| formula | symmetry | theory | theoretical density [g/cc] | average nearest-neighbor distance ⟨dNN⟩ [Å] | cell parameter a [Å] | lattice constant c [Å] | average distance between Ga and its 6 nearest neighbours [Å] | experiment |
|---|---|---|---|---|---|---|---|---|
| Ga2O3 | R-3 | GGA-PBE | 5.873 | 1.941 | 5.102 | 14.11 | 2.039 | Ga2O3 (α (corundum type), R-3c): density = 6.4762 g/cm³ (297 K, X-ray density) |